Simulation summary

## cubic Si (Fd-3m), substitutional Zr on the Si site at the 90° Shockley partial dislocation, Burgers vector 1/6⟨112⟩, line along ⟨110⟩, glide plane (111), core structure: glide set, with the double-period reconstruction, one defect per 15.4 Å of line
DFT (r2SCAN) results
nearest-neighbour distance of Zr in the bulk, charge state 0: 2.54 Å
Lowdin charge of Zr, bulk defect in charge state 0: 0.62 e
V$_{rel}$ in bulk (charge state 0): 6.6 Å3